Computed values

Compound, Space group, Method, Lattice mismatch strain with GaAs(001) for the best simple match that retains symmetry [%]
ordered MgTe0.125S0.875, F-43m, r²SCAN, 1.7
manganese cobalt boride Mn5Co4B2, I4_1/amd, r²SCAN, 2.2
S5Se2TeZn8, I-4, r²SCAN, 2.0
ordered ZnTe0.125Se0.875, F-43m, r²SCAN, 1.0